Relaxed structures from a DFT study of Na on Mg's site next to Na on Mg's site in MgO (Fm-3m)

They can include metastable forms, forms that only their symmetry keeps from distorting, and reference structures, such as a clean host or a free molecule. Many lattices were held, and may come from another functional. Learned potentials proposed many of the starting structures, and made any amorphous part.

A supercell with the defect (78 Mg, 2 Na and 80 O atoms, net moment 2 μB), relaxed in HSE06:
160
Lattice="4.2038 8.4076 -8.4076 8.4076 8.4076 4.2038 8.4076 -8.4076 4.2038" pbc="T T T"
Mg 4.192 6.318 -6.32
O 6.301 6.337 -6.296
Mg 6.306 8.417 -6.311
O 6.3 4.143 -4.266
O 8.41 2.094 -4.201
Mg 10.516 2.095 -4.201
Mg 4.191 4.194 -4.215
Mg 8.415 4.187 -4.221
O 10.506 4.2 -4.21
Mg 12.602 4.193 -4.198
O 4.204 6.301 -4.201
Mg 6.304 6.335 -4.214
O 8.389 6.29 -4.212
Mg 10.498 6.298 -4.201
O 12.606 6.298 -4.198
O 6.307 8.409 -4.205
Mg 8.403 8.408 -4.21
O 10.475 8.393 -4.217
Mg 12.544 8.408 -4.203
O 8.403 10.509 -4.204
Mg 10.484 10.514 -4.207
O 12.52 10.49 -4.183
O 10.5 12.618 -4.204
O 12.601 14.728 -4.206
Mg 14.711 12.72 -2.177
Mg 6.301 -0.023 -2.073
O 8.415 -0.002 -2.092
Mg 10.505 0.002 -2.115
O 12.612 0.002 -2.104
O 2.1 2.099 -2.104
Mg 4.193 2.089 -2.092
O 6.298 2.112 -2.075
Mg 8.413 2.095 -2.097
O 10.508 2.103 -2.11
Mg 12.612 2.101 -2.104
O 14.716 2.095 -2.103
O 4.203 4.208 -2.108
Mg 6.305 4.192 -2.071
O 8.393 4.196 -2.118
Mg 10.509 4.208 -2.108
O 12.601 4.189 -2.107
Mg 14.713 4.171 -2.08
O 14.714 6.18 -2.098
O 6.304 6.282 -2.125
Mg 8.405 6.295 -2.107
O 10.496 6.298 -2.111
Mg 12.621 6.311 -2.099
Mg 16.806 6.311 -2.099
Mg 6.316 8.415 -2.108
O 8.402 8.401 -2.109
Mg 10.483 8.402 -2.103
O 12.518 8.427 -2.122
Na 14.712 8.383 -2.081
Mg 8.402 10.517 -2.101
O 10.476 10.527 -2.087
Mg 12.541 10.51 -2.102
Mg 10.497 12.621 -2.114
O 12.6 12.622 -2.106
O 14.71 10.68 -1.933
O 10.51 -4.181 0.02
Mg 6.305 -2.107 0.003
O 8.422 -2.096 0.013
Mg 10.51 -2.091 -0.034
O 2.099 0.006 -0.002
Mg 4.203 -0.001 -0.001
O 6.306 -0.003 0.005
Mg 8.402 0.006 -0.008
O 10.517 -0.012 -0.03
Mg 12.622 0.011 -0.013
Mg 2.101 2.091 0.002
O 4.203 2.099 -0.001
Mg 6.309 2.099 0.01
O 8.4 2.103 -0.014
Mg 10.513 2.124 -0.032
O 12.624 2.1 -0.015
Mg 14.713 2.105 0.007
Mg 4.215 4.19 0.012
O 6.308 4.202 0.002
Mg 8.414 4.198 0.003
O 10.508 4.217 -0.019
Mg 12.612 4.203 -0.002
O 14.714 4.192 0.015
Mg 16.809 4.208 -0.003
Mg 6.318 6.295 0.01
O 8.406 6.296 -0.007
Mg 10.51 6.303 -0.006
O 12.611 6.306 -0.005
Mg 14.711 6.312 -0.009
O 16.814 6.309 -0.004
Mg 18.916 6.307 -0.009
Mg 8.412 8.399 -0.003
O 10.499 8.407 -0.001
Mg 12.618 8.4 -0.01
Mg 16.802 8.402 -0.011
O 18.922 8.409 0.003
Mg 10.498 10.501 0.003
O 12.598 10.507 0.007
O 14.71 8.4 0.121
Mg 14.709 10.435 0.105
Mg 10.514 0.074 1.994
O 10.512 2.108 1.977
Mg 6.316 -4.197 2.096
O 8.425 -4.189 2.107
Mg 10.511 -4.234 2.11
Mg 4.213 -2.092 2.093
O 6.309 -2.1 2.105
Mg 8.4 -2.086 2.116
Mg 12.624 -2.093 2.111
O 4.2 0.002 2.099
Mg 6.298 0.006 2.096
O 8.405 0.007 2.096
O 12.624 0.002 2.091
Mg 4.206 2.101 2.102
O 6.301 2.1 2.096
Mg 8.42 2.106 2.11
Mg 12.604 2.108 2.109
O 14.723 2.102 2.1
O 4.214 4.188 2.102
Mg 6.307 4.201 2.108
O 8.408 4.199 2.103
Mg 10.511 4.196 2.108
O 12.611 4.202 2.104
Mg 14.712 4.205 2.105
O 16.816 4.213 2.107
O 6.314 6.297 2.1
Mg 8.413 6.3 2.102
O 10.509 6.317 2.083
Mg 12.611 6.305 2.101
O 14.714 6.291 2.118
Mg 16.808 6.31 2.096
O 18.914 6.306 2.097
O 8.412 8.407 2.099
Mg 10.509 8.403 2.092
O 12.599 8.408 2.113
O 10.515 -2.042 2.161
O 10.512 -0.172 4.03
O 8.411 -6.309 4.204
O 10.514 -4.236 4.191
O 12.622 -2.114 4.205
Mg 12.681 -0.002 4.201
O 14.746 -0.019 4.186
Na 10.51 2.126 4.179
O 12.704 2.081 4.221
Mg 14.739 2.105 4.202
O 16.82 2.107 4.208
Mg 8.416 4.197 4.198
Mg 12.601 4.197 4.199
O 14.726 4.211 4.209
Mg 16.817 4.213 4.207
O 10.508 4.328 4.197
Mg 10.509 6.337 4.179
O 12.621 6.319 4.206
Mg 10.512 -2.211 4.277
O 12.703 0.018 6.282
Mg 14.738 -0.006 6.306
Mg 12.679 2.1 6.302
O 14.747 2.115 6.316
Mg 16.82 2.101 6.309
O 12.616 4.21 6.297
Mg 16.813 0 8.405
